Simulation summary

Within evGW@r2SCAN, CsCl-type CsBr is found to have a computed smallest direct gap of 7.846 eV. Experimentally, CsBr (Pm-3m) has a band gap of 7.3 eV.

KInTe (Cmcm) was studied in DFT-PBEsol, where its computed band gap equals 0.0 eV.